Simulation summary

1T-tantalum carbosulfide (#164) by r²SCAN+rVV10 => percent a-axis strain at 1% volumetric strain 0.12, % change in c per 1% change in cell volume 0.75
Ga₃Ni₂ (#164) by r2SCAN => percent a-axis strain at 1% volumetric strain 0.36, % change in c per 1% change in cell volume 0.28